Within one-shot HSE06 on r2SCAN+rVV10 orbitals and geometries, a free-standing (0001) film of 4 cation layers cut from hexagonal (P-3m1) La$_{2}$O$_{3}$ (indexed on a 3.9 × 3.9 × 6.1 Å cell, 2×2 cell, with 1 × (3 O replaced by 2 N) on each face per 53 Å² cell) (remark: not checked against measurements; the k-mesh can miss a band edge) is found to have a bulk-referenced electron affinity (average of the two surfaces) of 0.60 eV. Within r2SCAN+rVV10, the 4-cation-layer brookite TiO$_{2}$(111) slab in vacuum (indexed on a 9.2 × 5.4 × 5.1 Å cell, with 4 HF taken up on each face per 74 Å² cell) (remark: not checked against measurements; sensitive to the arrangement of H; the k-mesh can miss a band edge) is found to have a bulk-referenced electron affinity (average of the two surfaces) of 5.37 eV.